Computed values

GGA-PBEsol predicts that Ba3Sr5S8 [Amm2] has an energy of mixing from BaS and SrS in the P63/mmc structure of 19.62 meV/atom.